First-principles data

Within Boltzmann equation in r²SCAN+rVV10, cubic ordered Hg₀.₂₅Cd₀.₇₅Te (P-43m) is found to have a share of the lattice thermal conductivity that is tunnelling between modes at 300 K by the Boltzmann equation in r2SCAN of 7.85 %, a ratio of the best direction's lattice thermal conductivity to the worst's at 300 K by the Boltzmann equation in r2SCAN of 1.00, a lattice thermal conductivity in its worst direction at 300 K by the Boltzmann equation in r2SCAN of 1.24 W/(m K), a mean width of the phonons, as a share of their frequency, at 300 K by the Boltzmann equation in r2SCAN of 4.12 % and a mean lattice thermal conductivity at 300 K by the Boltzmann equation in r2SCAN of 1.24 W/(m K). tetragonal ordered Mg₀.₅Cd₀.₅Te (P-4m2) was studied in Boltzmann equation in r²SCAN+rVV10, where its share of the lattice thermal conductivity that is tunnelling between modes at 300 K by the Boltzmann equation in r2SCAN equals 0.90 %, its ratio of the best direction's lattice thermal conductivity to the worst's at 300 K by the Boltzmann equation in r2SCAN equals 1.14, its lattice thermal conductivity in its worst direction at 300 K by the Boltzmann equation in r2SCAN equals 4.85 W/(m K), its mean width of the phonons, as a share of their frequency, at 300 K by the Boltzmann equation in r2SCAN equals 1.33 % and its mean lattice thermal conductivity in r2SCAN with dispersion forces at 300 K equals 5.29 W/(m K). CuAuS (Cmcm) was studied in Boltzmann equation in r²SCAN, where its share of the lattice thermal conductivity that is tunnelling between modes at 300 K by the Boltzmann equation in r2SCAN equals 3.04 %, its ratio of the best direction's lattice thermal conductivity to the worst's at 300 K by the Boltzmann equation in r2SCAN equals 2.59, its lattice thermal conductivity in its worst direction at 300 K by the Boltzmann equation in r2SCAN equals 1.64 W/(m K), its mean width of the phonons, as a share of their frequency, at 300 K by the Boltzmann equation in r2SCAN equals 3.26 % and its mean lattice thermal conductivity at 300 K by the Boltzmann equation in r2SCAN equals 2.99 W/(m K). R-Nb2O5 (C2/m) was studied in Boltzmann equation in r²SCAN, where its share of the lattice thermal conductivity that is tunnelling between modes at 300 K by the Boltzmann equation in r2SCAN equals 3.92 %, its ratio of the lattice thermal conductivity in r2SCAN at 300 K in the best direction to that in the worst equals 1.52, its lattice thermal conductivity in r2SCAN at 300 K in the worst direction equals 6.99 W/(m K), its mean width of the phonons, as a share of their frequency, in r2SCAN at 300 K equals 2.6 % and its mean lattice thermal conductivity at 300 K by the Boltzmann equation in r2SCAN equals 9.37 W/(m K). In experiments on Nb2O5 (amorphous), the thermal conductivity is 1 W/(m K) (film, 298 K, before heating, picosecond thermoreflectance). Within Boltzmann equation in r²SCAN+rVV10, hexagonal ordered InSe₀.₇₅S₀.₂₅ (P6₃mc) is found to have a share of the lattice thermal conductivity that is tunnelling between modes at 300 K by the Boltzmann equation in r2SCAN of 1.00 %, a ratio of the best direction's lattice thermal conductivity to the worst's at 300 K by the Boltzmann equation in r2SCAN of 13.12, a lattice thermal conductivity in its worst direction at 300 K by the Boltzmann equation in r2SCAN of 0.85 W/(m K), a mean width of the phonons, as a share of their frequency, at 300 K by the Boltzmann equation in r2SCAN of 0.80 % and a mean lattice thermal conductivity at 300 K by the Boltzmann equation in r2SCAN of 7.68 W/(m K). tetragonal SnIn₂Te (I-42d) was studied in Boltzmann equation in r²SCAN+rVV10, where its share of the lattice thermal conductivity that is tunnelling between modes at 300 K by the Boltzmann equation in r2SCAN equals 2.45 %, its ratio of the best direction's lattice thermal conductivity to the worst's at 300 K by the Boltzmann equation in r2SCAN equals 1.12, its lattice thermal conductivity in its worst direction at 300 K by the Boltzmann equation in r2SCAN equals 3.67 W/(m K), its mean width of the phonons, as a share of their frequency, at 300 K by the Boltzmann equation in r2SCAN equals 2.02 % and its mean lattice thermal conductivity in r2SCAN with dispersion forces at 300 K equals 3.98 W/(m K). Within Boltzmann equation in r²SCAN, wolframite-type NbScO₄ (P2/c) is found to have a share of the lattice thermal conductivity that is tunnelling between modes at 300 K by the Boltzmann equation in r2SCAN of 6.06 %, a ratio of the lattice thermal conductivity in r2SCAN at 300 K in the best direction to that in the worst of 1.83, a lattice thermal conductivity in r2SCAN at 300 K in the worst direction of 5.69 W/(m K), a mean width of the phonons, as a share of their frequency, in r2SCAN at 300 K of 1.9 % and a mean lattice thermal conductivity at 300 K by the Boltzmann equation in r2SCAN of 8.31 W/(m K). Within Boltzmann equation in r²SCAN+rVV10, rhombohedral In₄CdP₄Se (R3m) is found to have a share of the lattice thermal conductivity that is tunnelling between modes at 300 K by the Boltzmann equation in r2SCAN of 0.64 %, a ratio of the best direction's lattice thermal conductivity to the worst's at 300 K by the Boltzmann equation in r2SCAN of 1.87, a lattice thermal conductivity in its worst direction at 300 K by the Boltzmann equation in r2SCAN of 7.95 W/(m K), a mean width of the phonons, as a share of their frequency, at 300 K by the Boltzmann equation in r2SCAN of 0.80 % and a mean lattice thermal conductivity in r2SCAN with dispersion forces at 300 K of 12.55 W/(m K). Within Boltzmann equation in r²SCAN, monoclinic YCa₂SbO₆ (P2₁/c) is found to have a share of the lattice thermal conductivity that is tunnelling between modes at 300 K by the Boltzmann equation in r2SCAN of 13.74 %, a ratio of the best direction's lattice thermal conductivity to the worst's at 300 K by the Boltzmann equation in r2SCAN of 1.17, a lattice thermal conductivity in its worst direction at 300 K by the Boltzmann equation in r2SCAN of 3.86 W/(m K), a mean width of the phonons, as a share of their frequency, in r2SCAN at 300 K of 2.5 % and a mean lattice thermal conductivity at 300 K by the Boltzmann equation in r2SCAN of 4.12 W/(m K). monoclinic HfSe₃ (P2₁/m) was studied in Boltzmann equation in r²SCAN+rVV10, where its share of the lattice thermal conductivity that is tunnelling between modes at 300 K by the Boltzmann equation in r2SCAN equals 2.26 %, its ratio of the lattice thermal conductivity in r2SCAN with dispersion forces at 300 K in the best direction to that in the worst equals 9.4, its lattice thermal conductivity in its worst direction at 300 K by the Boltzmann equation in r2SCAN equals 0.86 W/(m K), its mean width of the phonons, as a share of their frequency, in r2SCAN with dispersion forces at 300 K equals 2.2 % and its mean lattice thermal conductivity at 300 K by the Boltzmann equation in r2SCAN equals 4.43 W/(m K). orthorhombic Ga₄SrSe₇ (Pmn2₁) was studied in Boltzmann equation in r²SCAN+rVV10, where its share of the lattice thermal conductivity that is tunnelling between modes at 300 K by the Boltzmann equation in r2SCAN equals 15.65 %, its ratio of the best direction's lattice thermal conductivity to the worst's at 300 K by the Boltzmann equation in r2SCAN equals 2.06, its lattice thermal conductivity in its worst direction at 300 K by the Boltzmann equation in r2SCAN equals 0.59 W/(m K), its mean width of the phonons, as a share of their frequency, at 300 K by the Boltzmann equation in r2SCAN equals 2.08 % and its mean lattice thermal conductivity at 300 K by the Boltzmann equation in r2SCAN equals 0.96 W/(m K). Within Boltzmann equation in r²SCAN, rhombohedral Mg₂Cu₃SbO₆ (R-3c) is found to have a share of the lattice thermal conductivity that is tunnelling between modes at 300 K by the Boltzmann equation in r2SCAN of 2.88 %, a ratio of the best direction's lattice thermal conductivity to the worst's at 300 K by the Boltzmann equation in r2SCAN of 1.30, a lattice thermal conductivity in its worst direction at 300 K by the Boltzmann equation in r2SCAN of 13.67 W/(m K), a mean width of the phonons, as a share of their frequency, at 300 K by the Boltzmann equation in r2SCAN of 1.15 %, a mean lattice thermal conductivity at 300 K by the Boltzmann equation in r2SCAN of 15.03 W/(m K) and a mean lattice thermal conductivity in r2SCAN at 300 K in grains of 20 nm of 4.78 W/(m K). Within Boltzmann equation in r²SCAN, rock-salt MgS (Fm-3m) is found to have a share of the lattice thermal conductivity that is tunnelling between modes at 300 K by the Boltzmann equation in r2SCAN of 1.20 %, a ratio of the best direction's lattice thermal conductivity to the worst's at 300 K by the Boltzmann equation in r2SCAN of 1.00, a lattice thermal conductivity in its worst direction at 300 K by the Boltzmann equation in r2SCAN of 16.96 W/(m K), a mean width of the phonons, as a share of their frequency, in r2SCAN at 300 K of 1.3 % and a mean lattice thermal conductivity at 300 K by the Boltzmann equation in r2SCAN of 16.96 W/(m K). orthorhombic SnSr₂S₄ (Ama2) was studied in Boltzmann equation in r²SCAN, where its share of the lattice thermal conductivity that is tunnelling between modes at 300 K by the Boltzmann equation in r2SCAN equals 35.05 %, its ratio of the best direction's lattice thermal conductivity to the worst's at 300 K by the Boltzmann equation in r2SCAN equals 1.28, its lattice thermal conductivity in its worst direction at 300 K by the Boltzmann equation in r2SCAN equals 0.46 W/(m K), its mean width of the phonons, as a share of their frequency, at 300 K by the Boltzmann equation in r2SCAN equals 6.72 % and its mean lattice thermal conductivity in r2SCAN at 300 K equals 0.516 W/(m K). Within Boltzmann equation in r²SCAN, monoclinic Cd₂Ge₂AsP₃ (C2) is found to have a share of the lattice thermal conductivity that is tunnelling between modes at 300 K by the Boltzmann equation in r2SCAN of 0.51 %, a ratio of the best direction's lattice thermal conductivity to the worst's at 300 K by the Boltzmann equation in r2SCAN of 1.14, a lattice thermal conductivity in its worst direction at 300 K by the Boltzmann equation in r2SCAN of 9.84 W/(m K), a mean width of the phonons, as a share of their frequency, at 300 K by the Boltzmann equation in r2SCAN of 0.84 % and a mean lattice thermal conductivity at 300 K by the Boltzmann equation in r2SCAN of 10.49 W/(m K). Cu2CdSiS4 (Pmn21) was studied in Boltzmann equation in r²SCAN+rVV10, where its share of the lattice thermal conductivity that is tunnelling between modes at 300 K by the Boltzmann equation in r2SCAN equals 3.44 %, its ratio of the lattice thermal conductivity in r2SCAN with dispersion forces at 300 K in the best direction to that in the worst equals 1.31, its lattice thermal conductivity in r2SCAN with dispersion forces at 300 K in the worst direction equals 3.24 W/(m K), its mean width of the phonons, as a share of their frequency, in r2SCAN with dispersion forces at 300 K equals 2.7 % and its mean lattice thermal conductivity at 300 K by the Boltzmann equation in r2SCAN equals 3.90 W/(m K). stannite-type HgCu₂GeTe₄ was studied in Boltzmann equation in r²SCAN+rVV10, where its share of the lattice thermal conductivity that is tunnelling between modes at 300 K by the Boltzmann equation in r2SCAN equals 3.03 % and its mean width of the phonons, as a share of their frequency, in r2SCAN with dispersion forces at 300 K equals 2.1 %. Within Boltzmann equation in r²SCAN, Hf3SnO8 (P2) is found to have a share of the lattice thermal conductivity that is tunnelling between modes at 300 K by the Boltzmann equation in r2SCAN of 2.68 %, a ratio of the best direction's lattice thermal conductivity to the worst's at 300 K by the Boltzmann equation in r2SCAN of 1.55, a lattice thermal conductivity in its worst direction at 300 K by the Boltzmann equation in r2SCAN of 8.49 W/(m K), a mean width of the phonons, as a share of their frequency, at 300 K by the Boltzmann equation in r2SCAN of 1.28 % and a mean lattice thermal conductivity in r2SCAN at 300 K of 11.41 W/(m K). rhombohedral AlCdSbTe (R3m) was studied in Boltzmann equation in r²SCAN+rVV10, where its share of the lattice thermal conductivity that is tunnelling between modes at 300 K by the Boltzmann equation in r2SCAN equals 0.47 %, its ratio of the best direction's lattice thermal conductivity to the worst's at 300 K by the Boltzmann equation in r2SCAN equals 1.40, its lattice thermal conductivity in its worst direction at 300 K by the Boltzmann equation in r2SCAN equals 6.47 W/(m K), its mean width of the phonons, as a share of their frequency, at 300 K by the Boltzmann equation in r2SCAN equals 1.01 % and its mean lattice thermal conductivity in r2SCAN with dispersion forces at 300 K equals 8.18 W/(m K). orthorhombic Ag₂SiO₃ (P2₁2₁2₁) was studied in Boltzmann equation in r²SCAN, where its share of the lattice thermal conductivity that is tunnelling between modes at 300 K by the Boltzmann equation in r2SCAN equals 29.55 %, its ratio of the best direction's lattice thermal conductivity to the worst's at 300 K by the Boltzmann equation in r2SCAN equals 1.85, its lattice thermal conductivity in its worst direction at 300 K by the Boltzmann equation in r2SCAN equals 1.07 W/(m K), its mean width of the phonons, as a share of their frequency, in r2SCAN at 300 K equals 4.4 % and its mean lattice thermal conductivity in r2SCAN at 300 K equals 1.48 W/(m K). Within Boltzmann equation in r²SCAN+rVV10, rhombohedral Bi₂Te₃ (R-3m) (remark: relaxed again to a volume 8% larger than its try's) is found to have a share of the lattice thermal conductivity that is tunnelling between modes at 300 K by the Boltzmann equation in r2SCAN of 5.02 %, a ratio of the best direction's lattice thermal conductivity to the worst's at 300 K by the Boltzmann equation in r2SCAN of 2.96, a lattice thermal conductivity in its worst direction at 300 K by the Boltzmann equation in r2SCAN of 0.75 W/(m K), a mean width of the phonons, as a share of their frequency, at 300 K by the Boltzmann equation in r2SCAN of 2.10 % and a mean lattice thermal conductivity at 300 K by the Boltzmann equation in r2SCAN of 1.72 W/(m K). Measurements on Bi2Te3 (R-3m) find a thermal conductivity of 1.5 W/(m K) (300 K, lattice part). monoclinic RuCaO₄ (P2/c) was studied in Boltzmann equation in r²SCAN, where its share of the lattice thermal conductivity that is tunnelling between modes at 300 K by the Boltzmann equation in r2SCAN equals 8.27 % and its mean width of the phonons, as a share of their frequency, at 300 K by the Boltzmann equation in r2SCAN equals 2.45 %. Within Boltzmann equation in r²SCAN, YMoB4 (Pbam) is found to have a share of the lattice thermal conductivity that is tunnelling between modes at 300 K by the Boltzmann equation in r2SCAN of 0.67 %, a ratio of the best direction's lattice thermal conductivity to the worst's at 300 K by the Boltzmann equation in r2SCAN of 1.25, a lattice thermal conductivity in its worst direction at 300 K by the Boltzmann equation in r2SCAN of 39.16 W/(m K), a mean width of the phonons, as a share of their frequency, in r2SCAN at 300 K of 0.4 % and a mean lattice thermal conductivity in r2SCAN at 300 K of 43.56 W/(m K). Within Boltzmann equation in r²SCAN, Ca4Ta2O9 (P-3c1) is found to have a share of the lattice thermal conductivity that is tunnelling between modes at 300 K by the Boltzmann equation in r2SCAN of 10.38 %, a ratio of the best direction's lattice thermal conductivity to the worst's at 300 K by the Boltzmann equation in r2SCAN of 1.07, a lattice thermal conductivity in its worst direction at 300 K by the Boltzmann equation in r2SCAN of 4.74 W/(m K), a mean width of the phonons, as a share of their frequency, at 300 K by the Boltzmann equation in r2SCAN of 2.03 % and a mean lattice thermal conductivity in r2SCAN at 300 K of 4.85 W/(m K).